At the CCSD(T)//ωB97X-D3(BJ) level, dissociative electron capture by gaseous WH2Cl to give WHCl⁻ and atomic hydrogen (remark: not checked against measurements) shows an E_th (thermochemical, 0 K) of 1.47 eV.

At the CCSD(T)//ωB97X-D3(BJ) level, the dipolar dissociation (DD) channel e⁻ + Ru(OH)4 → [OH]⁻ + [Ru(OH)3]⁺ + e⁻ (gas phase) (remark: not checked against measurements) shows an E_th (thermochemical, 0 K) of 9.65 eV.

According to r2SCAN molecular dynamics, one impact of a neutral 6.8 eV Xe atom on bare Pt(111) (incident at 30° from the normal, on a line that passes 0.39 Å from Pt at the top and 0.99 Å from Pt 2.3 Å below the top, slab at 0 K, depths below the host's highest atom, negative above it) (remark: one trajectory, not a mean) has an instantaneous penetration depth of the projectile at 130.6 fs of -2.05 Å, an instantaneous penetration depth of the projectile at 172.6 fs of -2.65 Å, an instantaneous penetration depth of the projectile at 208.6 fs of -3.21 Å, an instantaneous penetration depth of the projectile at 244.6 fs of -3.76 Å and an instantaneous penetration depth of the projectile at 280.6 fs of -4.31 Å.

According to transition-state theory on optB88-vdW//r2SCAN+rVV10, the reaction MoO2Cl2 → MoOCl2* + O* at a full inhibitor layer of trichloro(propyl)silane (bound by Si(nPr)Cl3 → SiC3H7* + 3 Cl*; 2.0 per nm²) on bare (110) face of molybdenum (1.54 nm² surface unit cell, gas-phase pressure of 10 Pa) (remark: not checked against measurements; its electronic state is in doubt; the inhibitors move aside, over an unknown barrier; the product can fall back, so it assumes a further step that takes 1 s; with estimated vibrations) has a log₁₀ of the net reaction rate per surface site (s⁻¹) at 250 °C, side reactions ignored of -1.7, a log₁₀ of the net reaction rate per surface site (s⁻¹) at 400 °C, side reactions ignored of -4.5 and a log₁₀ of the net reaction rate per surface site (s⁻¹) at 550 °C, side reactions ignored of -6.3.